First-principles data

compound  method  remark  result
aluminum-doped 4H-SiC with a doping concentration of 10^20.1 cm⁻³, grown at 1800 °C, an anion share of 0.8 and a hydrogen pressure of 10^0 bar  VASP (PBEsol)  hydrogen from H2 or its compound with the anion, whichever gives it the lower chemical potential  log₁₀ of the hole density in cm⁻³ 19.57; log₁₀ of the concentration of compensating charges in cm⁻³ 16; chemical potential excess over saturation -0.204 eV
GaP doped to 10^18.3 cm⁻³ with zinc, grown at 800 °C in 10^−1.5 bar of hydrogen with the anion chemical potential a fraction 0.5 of the way from the anion-poor to the anion-rich limit, and subsequently annealed at 625 °C  HSE (33% exact exchange) defect energies in mass action  -  log₁₀ of the hole density in cm⁻³ 18.15; chemical potential excess over saturation -0.296 eV
ZnTe, doped with 10^19.5 cm⁻³ N, grown at 1000 °C with anion share 1  VASP (PBEsol)  -  log₁₀ of the hole density in cm⁻³ 19.36; log₁₀ of the concentration of compensating charges in cm⁻³ 19.28; chemical potential excess over saturation 1.07 eV
Nb-doped WS2 (10^20.7 cm⁻³) grown at 1100 °C with an anion share of 0.85  VASP (PBEsol)  -  log₁₀ of the hole density in cm⁻³ 20.70; chemical potential excess over saturation -0.207 eV
Na-doped SnSe (10^17.2 cm⁻³) grown at 450 °C with an anion share of 1  VASP (PBEsol with hybrid band edges)  -  log₁₀ of the hole density in cm⁻³ 18.80; log₁₀ of the concentration of compensating charges in cm⁻³ 13.37; chemical potential excess over saturation -0.562 eV
Be-doped GaAs (10^19.55 cm⁻³) grown at 900 °C with an anion share of 0.5  HSE (33% exact exchange) defect energies in mass action  -  log₁₀ of the hole density in cm⁻³ 19.55; log₁₀ of the concentration of compensating charges in cm⁻³ 15.65; log10 dopant solubility [cm^-3] 20.14; chemical potential excess over saturation -0.286 eV
crystal of germanium grown at 700 °C with gallium impurities at a density of 10^20.42 cm⁻³  VASP (PBEsol with hybrid band edges)  -  log₁₀ of the hole density in cm⁻³ 20.42; log10 dopant solubility [cm^-3] 20.49
SnS doped to 10^19.6 cm⁻³ with thallium, grown at 700 °C in 10^−2.5 bar of hydrogen with the anion chemical potential a fraction 1 of the way from the anion-poor to the anion-rich limit, and subsequently annealed at 275 °C  HSE (33% exact exchange) defect energies in mass action  hydrogen from H2 or its compound with the anion, whichever gives it the lower chemical potential  log₁₀ of the hole density in cm⁻³ 19.86; log₁₀ of the concentration of compensating charges in cm⁻³ 16.47